Computed values

heavily germanium-doped GaAs (F-43m, 1.4×10²¹ dopant atoms/cm³ on 6.25% of the arsenic sites) (periodic charge-neutral doping, pristine r2SCAN lattice constants) was studied in r²SCAN (remark: not checked against measurements), where its change from spin-orbit coupling in the Fermi level's depth in the band (undoped host with as many holes in rigid bands) equals 0.102 eV. Within transition-state theory with Eckart tunneling on PW6B95-D3(BJ)//ωB97X-D3(BJ), SiCl4 + SiHCl3 → Si2Cl6 + HCl (silylation, gas phase) (remark: not checked against measurements) is found to have a log10 of the rate constant in cm³ molecule⁻¹ s⁻¹ (100 °C, high-pressure limit) of -53.4, a log10 of the rate constant in cm³ molecule⁻¹ s⁻¹ (200 °C, high-pressure limit) of -45.2, a log10 of the rate constant in cm³ molecule⁻¹ s⁻¹ (300 °C, high-pressure limit) of -39.8 and a log10 of the rate constant in cm³ molecule⁻¹ s⁻¹ (400 °C, high-pressure limit) of -36.0. gaseous Ru(C2H4)(CO)4⁻ (doublet, anion of: tetracarbonyl(ethylene)ruthenium) was studied in ωB97X-D3(BJ), where its lowest Hirshfeld spin population on one carbonyl ligand equals 0.02 and its highest Hirshfeld spin population on one carbonyl ligand equals 0.62. the reaction Mo((CH3)3CN)2(N(CH3)2)2* → Mo((CH3)3CN)2(CH3NCH2)(N(CH3)2)* + H* on Mo(110) precovered with 4.6 NH per nm² (A = 1.75 nm²) was studied in harmonic transition-state theory on rev-vdW-DF2 (remark: this method missed its lab check on clean surfaces' barriers; may be too fast, as any rise to the separated fragments isn't counted), where its log10 of the forward rate constant in s⁻¹ (200 °C) equals 10.1, its log10 of the forward rate constant in s⁻¹ (300 °C) equals 10.7, its log10 of the forward rate constant in s⁻¹ (400 °C) equals 11.1 and its log10 of the reaction probability per collision from the gas (300 °C, if the layer doesn't block it) equals 0.0. Within r²SCAN, Ir at an Ta site in a-Ni50Ta50 (arithmetic mean over sites) (remark: a learned potential made the glass) is found to have a Bader charge of Ir of -1.46 e, a Bader volume of Ir of 20.0 Å³, a magnetic moment of Ir of 0.0 μB and a distance from Ir to its nearest atom of 2.50 Å. an interstitial of Se within the atomic layer of unsupported monolayer 2H-MoSSe (Janus) was studied in HSE06 (remark: the same atoms are lower as another defect; such values missed their lab check), where its transition level above valence band (+2/+1) equals -0.01 eV, its transition level below conduction band (+2/+1) equals 2.11 eV, its transition level relative to the vacuum level (+2/+1) equals -6.08 eV, its transition level above valence band (+1/0) equals 0.62 eV, its transition level below conduction band (+1/0) equals 1.49 eV and its transition level relative to the vacuum level (+1/0) equals -5.45 eV. Within r²SCAN+rVV10, Mg-doped wurtzite ZnO with Mg on 33.3% of cation sites (stress-free, one Zn32Mg16O48 SQS, homogeneous ferroelectric reversal along the path through the layered-hexagonal nonpolar reference) (remark: this method missed its lab check; real films switch at far lower fields) is found to have an intrinsic coercive field from the path's steepest slope (forward) of 12.1 MV/cm and an intrinsic coercive field from the path's steepest slope (backward) of 12.1 MV/cm. Within ωB97X-D3(BJ), gaseous Ir(acac)3⁺ (doublet, cation of: tris(acetylacetonato)iridium) is found to have a shortest Ir-O distance (center to ligand) of 1.953 Å, a longest Ir-O distance (center to ligand) of 1.992 Å, a smallest O-Ir-O angle of 87 degrees and a largest O-Ir-O angle of 178 degrees. The removal of one surface atom as AlI(g) on Al(111) + 10.9 I/nm² (adsorbed on the bare surface) (cell area 0.83 nm²) was studied in r²SCAN+rVV10 (remark: not checked against measurements; a rebuilt layer, which a real surface needn't reach; an upper bound), where its removal energy (at the easiest site found, with any ligands taken from the surface) equals 1.71 eV. A Ga atom (bonded to 4 O at 1.80 to 1.92 Å) in amorphous InGaZnO4 quenched at 3 K/ps (non-defective cell, melt-quench realization 1) was studied in r²SCAN with semicore states (remark: such values missed their lab check; a learned potential made the glass), where its quadrupole coupling C_Q of ⁷¹Ga equals 21.3 MHz. C in an interstitial position in LiNbO3-type lithium tantalate (μ_i = μ_i(pure element) for every species) was studied in HSE06 (remark: a lower state may be missing; not checked against measurements), where its formation energy with Fermi level in mid gap equals 0.94 eV, its most stable charge with Fermi level in mid gap equals 4 e, its formation energy with Fermi level at valence band top (charge +4) equals -10.04 eV, its formation energy with Fermi level at valence band top (charge +2) equals -2.33 eV, its formation energy with Fermi level at valence band top (charge 0) equals 5.49 eV and its formation energy with Fermi level at valence band top (charge -1) equals 9.80 eV. Within scalar-relativistic PBE0, an isolated B⁰–N⁰ atom pair (energies in the center-of-mass system, collision at zero impact parameter, lowest state found) (remark: not checked against measurements) is found to have a distance of closest approach (at 1 eV) of 0.974 Å, a distance of closest approach (at 3 eV) of 0.938 Å, a distance of closest approach (at 10 eV) of 0.853 Å, a distance of closest approach (at 30 eV) of 0.723 Å, a distance of closest approach (at 100 eV) of 0.520 Å and a distance of closest approach (at 300 eV) of 0.3308 Å.